Simulation summary

Task: estimate the HSE06+D3(BJ) result for an Y substitutional on Hf (Y_Hf) in HfTiTe4 [P2/m] (1 out of 4).
Answer: near-Fermi-level density of states (DOS, window half-width ≈ 0.4 eV) 0.166 states/eV per atom